DFT results

Compound; Case; Method; Remark; Segregation energy from the ninth atomic layer to the sixth atomic layer (negative if favourable) [eV]
clean Si(001)-2×1, strained by −1.5% in its plane; neutral Sn atom on Si's site, 2.29 nm² cell; HSE06-D3(BJ)//r2SCAN+rVV10; r2SCAN+rVV10 missed its lab check; -0.02